rhombohedral LAO, N_O–V_Al by HSE -> metastable E(3+/2+) - E_VBM 1.20 eV, metastable E_CBM - E(3+/2+) 4.26 eV, metastable E(+/0) - E_VBM 2.82 eV, metastable E_CBM - E(+/0) 2.65 eV, metastable E(0/-) - E_VBM 2.44 eV, metastable E_CBM - E(0/-) 3.03 eV
Ti2ZrScP2 (#107) by r²SCAN -> θCW -14 K
AuAg8Pd2 (#12) by r²SCAN -> zz component of the Au electric-field-gradient tensor in its principal axis system -0.91 ×10²¹ V/m², asymmetry parameter of the electric field gradient at Au 0.46
FeLa2N2 (#139) by r2SCAN + SOC -> magnetic anisotropy constant K 0.13 MJ/m³, magnetic anisotropy energy (MAE) 0.071 meV per magnetic atom
Ti3O3N2 (#8) by r2SCAN + SOC -> intrinsic Seebeck coefficient along the direction of highest electrical conductivity at 900 K -692 μV K⁻¹, thermoelectric power of the undoped crystal along its second-best conducting axis at 900 K -225 μV K⁻¹, intrinsic S at T = 900 K along the principal axis with the smallest σ 256 μV K⁻¹
double perovskite NbTmBa2O6, H_i by r2SCAN with HSE06 band edges (remark: 4f levels left out) -> E_CBM - E(+/-) 0.55 eV
W5V6Ti (#71) by r²SCAN -> bulk modulus B0 236 GPa
RuFeSi2 (#123) by r2SCAN + SOC -> m_orb(Fe) for M ∥ c 0.012 μB, m_orb(Ru) for M ∥ c 0.003 μB, local orbital moment on Fe for spin quantisation along the a axis 0.011 μB, local orbital moment on Ru for spin quantisation along the a axis 0.002 μB